Compound & System & Functional & Remark & Theoretical electronic gap of the starting thin slab model, counting surface states [eV] \\
\hline
amorphous Si$_{3}$N$_{4}$ surface terminated with 4.3 NH$_{2}$ and 4.3 NH per nm² & etch step (*N)2(*NH)Si(NH2) + HCl(g) → (*N)2(*NH)SiCl + NH3(g) (HCl replacing NH2), scission of the 1.71 Å bond at the Si with starting Si-N bonds of 1.71, 1.71, 1.81 and 1.85 Å, in-plane cell area 1.16 nm² & r²SCAN+rVV10 & one patch of a glass that a learned potential made; one site of one small amorphous model; the surface is metastable, as it has a lower form & 3.74 \\